DFT results

Cl3H2Na (P21/m) by r²SCAN+rVV10 => effective mass of electrons 0.54 mₑ
Co2ErGe2 (I4/mmm) by r2SCAN => abs(C_Q) for Ge 35.3 MHz, highest nuclear quadrupole resonance frequency of germanium 5.87 MHz
Ba4Fe3NiO12 (R-3m) by r²SCAN+U => d ln μ/d ln V of the magnetic moment μ 0.20, K 126 GPa
NiRh2Ir3 (C2/c) by r2SCAN => saturation magnetization 0.20 T, spin polarization at the Fermi level 8 %
Li8LuO6 (R-3) by r2SCAN => ⟨q_Bader⟩(Li) 0.88 e, ⟨q_Bader⟩(Lu) 2.17 e, ⟨q_Bader⟩(O) -1.53 e
Ta2CrRu5B2 (P4/mbm) by r2SCAN => modulus of elasticity in shear 159 GPa, elastic modulus (E) 401 GPa, negative ratio of transverse to axial strain 0.27, theoretical density 12.3 g/cm³, K 285 GPa, universal anisotropic index 0.02
CuCdCl4·4H2O (P-1) by r²SCAN+U+rVV10 => formation energy relative to the convex hull 0.0 meV per atom, theoretical density 2.94 g/cm³
Ag6YZn6 (Immm) by r2SCAN => optical absorption per unit volume of a small spherical particle in water between 400 and 700 nm 22 μm²/μm³, optical absorption per unit volume of a small spherical particle in water between 700 and 1350 nm 2.6 μm²/μm³
F11FeHf2 (Ibam) by r²SCAN+U shifted to the HSE06 gap => n(0) 1.55, high-frequency dielectric constant 2.39, refractive index at a wavelength of 589 nm 1.56, static electronic birefringence 0.030, birefringence (λ = 589 nm) 0.033, Abbe number V_d 54
Sr2Rh4AgSn3 (P-4m2) by r2SCAN => ħω_p (intraband, unscreened) 3.23 eV, lowest unscreened intraband plasma energy over electric-field directions 2.62 eV, lowest-energy plasmon 12.13 eV, plasmonic FOM (−Re ε/Im ε) at 633 nm 0.21, solar absorptance α_s (opaque) 41 %, visible light transmission (VLT) through a 10 nm film 31 %
Ba2InO11V3 (P21/c) by r2SCAN => Ba 5p electron count per atom (filled states) 5.9, centre of gravity of the occupied Ba 5p states with respect to the top of the valence band -9.80 eV, In 5s electron count per atom (filled states) 0.5, centre of gravity of the occupied In 5s states with respect to the top of the valence band -4.86 eV, In 5p electron count per atom (filled states) 0.7, centre of gravity of the occupied In 5p states with respect to the top of the valence band -3.12 eV
HfTeS (C2/m) by r²SCAN+rVV10 => C11 31.2 GPa, C12 7.6 GPa, C13 7.2 GPa, C22 85.8 GPa, C23 20.0 GPa, C33 107 GPa
Cl5CoKMn (C2/c) by r²SCAN+U+rVV10 => calculated band gap E_g 3.2 eV
As4MoV (Cm) by r2SCAN => modulus of elasticity in shear 96.1 GPa, elastic modulus (E) 233 GPa, negative ratio of transverse to axial strain 0.21, theoretical density 7.46 g/cm³, K 134 GPa, universal anisotropic index 0.17
Ce3Na3S8U (R-3m) by r²SCAN+rVV10 => ΔH_f -2.0 eV per atom
Cl2FLa2N (Ibam) by r2SCAN => abs(C_Q) for N 0.326 MHz, highest nuclear quadrupole resonance frequency of nitrogen 0.322 MHz, main component V_zz of the EFG tensor at Cl 0.85 ×10²¹ V/m², chlorine electric field gradient (EFG) asymmetry parameter 0.94, abs(C_Q) for Cl 1.68 MHz, highest nuclear quadrupole resonance frequency of chlorine 0.957 MHz
CsK2MnO8P2 (C2/m) by HSE06 => calculated band gap E_g 3.5 eV
Co5Ni3 (I-4m2) by r2SCAN => width of the energy range where the principal components of Re ε differ in sign 0.00 eV, average interband ε₂ between 800 and 2500 nm 39
AgBaSb2 (P4/nmm) by r²SCAN+rVV10 => main component V_zz of the EFG tensor at Ba -0.73 ×10²¹ V/m², barium electric field gradient (EFG) asymmetry parameter 0.00, abs(C_Q) for Ba 4.17 MHz, highest nuclear quadrupole resonance frequency of barium 2.09 MHz, main component V_zz of the EFG tensor at Ag 0.41 ×10²¹ V/m², silver electric field gradient (EFG) asymmetry parameter 0.00
Al2As4Sr3 (C2/c) by r²SCAN+rVV10 => modulus of elasticity in shear 30.7 GPa, elastic modulus (E) 76.8 GPa, negative ratio of transverse to axial strain 0.25, theoretical density 4.27 g/cm³, K 50.7 GPa, universal anisotropic index 0.51; vs lab value: density = 4.259 g/cm³ (monoclinic, 200 K, from X-ray cell)
AlBaSrZn (R3m) by r²SCAN+rVV10 => C11 42.6 GPa, C12 6.2 GPa, C13 7.8 GPa, C33 25.2 GPa, C44 5.7 GPa, C14 2.9 GPa
gugiaite (BeCa2O7Si2) by r2SCAN => modulus of elasticity in shear 66.7 GPa, elastic modulus (E) 168 GPa, negative ratio of transverse to axial strain 0.26, theoretical density 3.12 g/cm³, K 118 GPa, universal anisotropic index 0.36; vs lab value: density = 3.03 g/cm³ (gugiaite)
Ag2MnSe3 (C2/c) by r2SCAN => saturation magnetization 0.30 T, spin polarization at the Fermi level 60 %
Pd9SnV2 (P4/mmm) by r2SCAN => net spin moment 0.0 μB per atom